DD-RSH-CAM gives interstitial nitrogen in rhombohedral molybdenum(IV) sulfide (remark: a lower state may be missing; this method missed its lab check) a (0/-) thermodynamic transition level above the valence band edge of 0.61 eV and a (0/-) thermodynamic transition level below the conduction band edge of 0.77 eV.
r2SCAN with HSE06 band edges predicts that interstitial P in zinc-blende CdS in F-43m (remark: a lower state may be missing; an unsure finite-size correction; a charge may not be stable) has a (3+/2+) thermodynamic transition level above the valence band edge of 0.64 eV and a (3+/2+) thermodynamic transition level below the conduction band edge of 1.46 eV.
HSE06 gives Re on Ga's site in zinc-blende GaAs in F-43m (net spin 1 μB at charge +1 and 0 μB at charge 0) a (+/0) thermodynamic transition level above the valence band edge of 0.27 eV and a (+/0) thermodynamic transition level below the conduction band edge of 1.08 eV.
DD-RSH-CAM + a hydrogenic model with r2SCAN's band mass predicts that scandium substituting for carbon in 3C-silicon carbide in No. 216 (remark: less sure for a partly filled d or f shell; this method missed its lab check) has a (+/0) thermodynamic transition level above the valence band edge of 2.40 eV and a (+/0) thermodynamic transition level below the conduction band edge of 0.04 eV.
HISS gives an oxygen vacancy defect neighboring fluorine substituting for oxygen in monoclinic hafnium dioxide (on the O site with 3 Hf neighbours at a mean 2.08 Å and the O site with 3 Hf neighbours at a mean 2.08 Å, net spin 1 μB at charge +2 and 0 μB at charge +1, in a metastable form at charge +1) (remark: the pair isn't bound at some charges; this method missed its lab check) a (2+/+) thermodynamic transition level above the valence band edge of 4.56 eV and a (2+/+) thermodynamic transition level below the conduction band edge of 2.02 eV.
When Si (Fd-3m) is measured, the defect level above the valence band is 0.28 eV (for Mo, donor, interstitial). DD-r2SCAN predicts that interstitial Mo in diamond cubic Si in Fd-3m (net spin 1 μB at charge +1 and 0 μB at charge 0) has a (+/0) thermodynamic transition level above the valence band edge of 0.28 eV and a (+/0) thermodynamic transition level below the conduction band edge of 0.87 eV.
r2SCAN with HSE06 band edges gives interstitial zinc in α-silicon nitride (remark: a lower state may be missing; the guest may have taken a host atom's site; an unsure finite-size correction; the carriers may be the host's own; a charge may not be stable; the host's gap may be too narrow) a (3-/4-) thermodynamic transition level above the valence band edge of 5.80 eV and a (3-/4-) thermodynamic transition level below the conduction band edge of 0.33 eV.
HSE06 predicts that interstitial hydrogen neighboring silicon substituting for hafnium in ordered Hf$_{0.5}$Zr$_{0.5}$O$_2$ in No. 7 (an ordered alloy, in its lowest form at each charge) (remark: not checked against measurements) has a (+/-) thermodynamic transition level above the valence band edge of 3.64 eV, a pressure coefficient of ε(+1/-1) − E$_V$ of 27 meV/GPa and a linear pressure coefficient of E$_{CBM}$ − ε(+1/-1) of -16 meV/GPa.
HSE06 gives interstitial chlorine in 2H-tungsten diselenide (remark: a lower state may be missing; this method missed its lab check) a (+/-) thermodynamic transition level above the valence band edge of 0.17 eV and a (+/-) thermodynamic transition level below the conduction band edge of 1.34 eV.
r2SCAN with HSE06 band edges gives In on Dy's site in Dy2O3 in Ia-3 (on the 8a site with 6 O neighbours at a mean 2.28 Å) (remark: the host's gap may be too narrow; 4f levels left out) a (0/2-) thermodynamic transition level above the valence band edge of 4.78 eV and a (0/2-) thermodynamic transition level below the conduction band edge of 0.67 eV.
HSE06 + a hydrogenic model with r2SCAN's band mass gives yttrium substituting for tungsten in 2H-tungsten disulphide (remark: not checked against measurements) a (0/-) thermodynamic transition level above the valence band edge of 0.09 eV and a (0/-) thermodynamic transition level below the conduction band edge of 1.50 eV.
HSE06 gives Cd on B's site in free-standing monolayer h-BN (remark: such values missed their lab check) a (+/0) thermodynamic transition level above the valence band edge of 0.11 eV, a (+1/0) charge transition level relative to the vacuum level of -6.45 eV, a (0/-) thermodynamic transition level above the valence band edge of 2.23 eV and a (0/-1) charge transition level relative to the vacuum level of -4.33 eV.
DD-RSH-CAM predicts that Li on Zr's site in ZrO2 in Pca21 has a (+/0) thermodynamic transition level above the valence band edge of 1.56 eV, a (+/0) thermodynamic transition level below the conduction band edge of 4.91 eV, a (0/-) thermodynamic transition level above the valence band edge of 1.93 eV, a (0/-) thermodynamic transition level below the conduction band edge of 4.54 eV, a (-/3-) thermodynamic transition level above the valence band edge of 2.39 eV and a (-/3-) thermodynamic transition level below the conduction band edge of 4.07 eV.
DD-r2SCAN gives tin substituting for zinc in wurtzite zinc(II) oxide in No. 186 (in its lowest form at each charge) (remark: not checked against measurements) a (2+/+) thermodynamic transition level above the valence band edge of 2.62 eV, a pressure coefficient of ε(+2/+1) − E$_V$ of 5 meV/GPa and a linear pressure coefficient of E$_{CBM}$ − ε(+2/+1) of 11 meV/GPa.
r²SCAN predicts that cobalt substituting for germanium in tetragonal germanium oxide (in its lowest form at each charge) (remark: not checked against measurements) has a (0/-) thermodynamic transition level above the valence band edge of 0.77 eV, a pressure coefficient of ε(0/-1) − E$_V$ of 14 meV/GPa and a linear pressure coefficient of E$_{CBM}$ − ε(0/-1) of 38 meV/GPa.
HISS gives phosphorus substituting for oxygen in bixbyite indium sesquioxide (net spin 1 μB at charge +4 and 0 μB at charge +3) (remark: it has rearranged away from the named sites; one charge is never the lowest (negative U); this method missed its lab check) a (4+/3+) thermodynamic transition level above the valence band edge of 1.93 eV and a (4+/3+) thermodynamic transition level below the conduction band edge of 1.62 eV.
DD-r2SCAN predicts that B on Si's site next to a vacancy of O in alpha-quartz SiO2 in P3221 (in its lowest form at each charge) (remark: the pair may not be bound; not checked against measurements) has a (0/-) thermodynamic transition level above the valence band edge of 7.23 eV, a pressure coefficient of ε(0/-1) − E$_V$ of -91 meV/GPa and a linear pressure coefficient of E$_{CBM}$ − ε(0/-1) of 220 meV/GPa.
r2SCAN with HSE06 band edges gives substitutional molybdenum in cubic diamond (carbon) (remark: less sure for a partly filled d or f shell; a charge may not be stable; an unsure finite-size correction; the host's gap may be too narrow) a (2+/+) thermodynamic transition level above the valence band edge of 0.26 eV and a (2+/+) thermodynamic transition level below the conduction band edge of 5.04 eV.
r2SCAN with HSE06 band edges gives interstitial arsenic in tetragonal perovskite barium titanium oxide (remark: the perfect host is probably unstable at 0 K; a lower state may be missing; the host's gap is unsure) a (3+/-) thermodynamic transition level above the valence band edge of 2.92 eV and a (3+/-) thermodynamic transition level below the conduction band edge of 0.39 eV.
r2SCAN with HSE06 band edges gives cobalt substituting for aluminum in α-aluminium oxide (remark: less sure for a partly filled d or f shell; the carriers may be the host's own; a charge may not be stable; the host's gap may be too narrow; this method missed its lab check) a (2+/+) thermodynamic transition level above the valence band edge of 0.46 eV and a (2+/+) thermodynamic transition level below the conduction band edge of 7.65 eV.
DD-r2SCAN predicts that sulfur substituting for oxygen in rock salt magnesia (net spin 0 μB at charge +2 and 1 μB at charge +1) has a (2+/+) thermodynamic transition level above the valence band edge of 1.47 eV and a (2+/+) thermodynamic transition level below the conduction band edge of 7.15 eV.
PBEsol on r2SCAN geometries gives an extra Ni atom in amorphous Si3N4 (mean over cells' lowest sites) (remark: not checked against measurements; a learned potential made the glass; the guest binds to a flaw of the glass in some cells; charge or spin leaves the guest in some cells; this method may prefer other sites) a (0/-) thermodynamic transition level above the valence band edge of 1.96 eV.
HSE06 predicts that an oxygen antisite on the nitrogen site in sinoite (disilicon dinitride oxide) (in its lowest form at each charge) (remark: not checked against measurements) has a (+/-) thermodynamic transition level above the valence band edge of 4.53 eV, a pressure coefficient of ε(+1/-1) − E$_V$ of 19 meV/GPa and a linear pressure coefficient of E$_{CBM}$ − ε(+1/-1) of 39 meV/GPa.
HSE06 predicts that Br substitutional at the S site of freestanding single-layer 1T-PtS$_2$ (remark: such values missed their lab check) has a (+/0) thermodynamic transition level above the valence band edge of 1.36 eV, a (+/0) thermodynamic transition level below the conduction band edge of 1.33 eV, a (+1/0) charge transition level relative to the vacuum level of -5.66 eV, a (0/-) thermodynamic transition level above the valence band edge of 2.39 eV, a (0/-) thermodynamic transition level below the conduction band edge of 0.30 eV and a (0/-1) charge transition level relative to the vacuum level of -4.63 eV.
HSE06 predicts that ruthenium substituting for molybdenum in 2H-molybdenum ditelluride (remark: less sure for a partly filled d or f shell; a lower state may be missing) has a (0/-) thermodynamic transition level above the valence band edge of 0.88 eV and a (0/-) thermodynamic transition level below the conduction band edge of 0.33 eV.
r2SCAN with HSE06 band edges predicts that nitrogen substituting for oxygen in ferroelectric lithium tantalate in No. 161 (remark: an unsure finite-size correction; the host's gap is unsure; this method missed its lab check) has a (5+/4+) thermodynamic transition level above the valence band edge of 1.46 eV and a (5+/4+) thermodynamic transition level below the conduction band edge of 3.97 eV.
DD-RSH-CAM gives carbon substituting for tellurium in zinc telluride in No. 216 (remark: spin-orbit coupling matters here, and is left out) a (0/-) thermodynamic transition level above the valence band edge of 0.11 eV, a (0/-) thermodynamic transition level below the conduction band edge of 2.69 eV, a (-/2-) thermodynamic transition level above the valence band edge of 0.74 eV and a (-/2-) thermodynamic transition level below the conduction band edge of 2.07 eV.
HSE06 predicts that antimony substituting for yttrium in Al$_3$N$_4$Y in No. 8 (an ordered alloy) (remark: a charge may not be stable; the host's gap may be too narrow) has a (2+/+) thermodynamic transition level above the valence band edge of 2.63 eV, a (2+/+) thermodynamic transition level below the conduction band edge of 1.11 eV, a (+/0) thermodynamic transition level above the valence band edge of 2.74 eV and a (+/0) thermodynamic transition level below the conduction band edge of 1.00 eV.
r²SCAN gives an oxygen vacancy defect in cubic yttrium(III) oxide (net spin 1 μB at charge +1 and 0 μB at charge 0) (remark: this method missed its lab check) a (+/0) thermodynamic transition level above the valence band edge of 3.47 eV and a (+/0) thermodynamic transition level below the conduction band edge of 1.20 eV.
DD-RSH-CAM gives gold substituting for aluminum in w-aluminum nitride (remark: spin-orbit coupling matters here, and is left out; less sure for a partly filled d or f shell) a (-/2-) thermodynamic transition level above the valence band edge of 3.30 eV and a (-/2-) thermodynamic transition level below the conduction band edge of 3.10 eV.
dielectric-dependent range-separated hybrid r2SCAN predicts that Al adatom on freestanding monolayer 1T-ZrS$_2$ (remark: such values missed their lab check) has a (2+/+) thermodynamic transition level above the valence band edge of 1.57 eV, a (2+/+) thermodynamic transition level below the conduction band edge of 1.28 eV and a (+2/+1) charge transition level relative to the vacuum level of -5.93 eV.
DD-r2SCAN predicts that interstitial gallium in wurtzite gallium(III) nitride (net spin 0 μB at charge +3 and 1 μB at charge +2) has a (3+/2+) thermodynamic transition level above the valence band edge of 2.15 eV and a (3+/2+) thermodynamic transition level below the conduction band edge of 1.54 eV.